DFT results

HSE06 run on half-Heusler TiPtGe (F-43m), Mo substituting for Ge, 12.5% Mo finished: calculated max. energy gap near EF = 1.032 eV, calculated ε(lowest unoccupied) − ε(highest occupied) = 1.032 eV, cell spin magnetic moment = 2 Bohr magnetons, highest spin moment of any atom = 1.362 Bohr magnetons